DFT results

Gd2Ru3Tl9 (Cmcm) by PBE+U -> largest on-site spin moment 6.980 Bohr magnetons
CaO2Zn (R3m) by PBEsol -> softest optical mode frequency at q = 0 (negative if unstable) 85.65 cm⁻¹, average electronic part of the relative permittivity 4.217, long-wavelength refractive index n∞ averaged over polarisation directions 2.053
BrCl2CsSn (P4/mmm), ε_biax = +1% in the (001) plane by SCAN -> V/N 36.7 A^3/atom
ZrTi2Si2Ge (Cmmm), +0.75% uniaxial strain along [100] by PBE -> lattice parameter a 3.787 Å, b-axis length 4.566 Å, cell length c 11.36 Å, crystal density 5.337 g/cc, nearest-neighbor distance averaged over all atoms 2.634 Å, minimum first-shell distance around Si 2.590 Å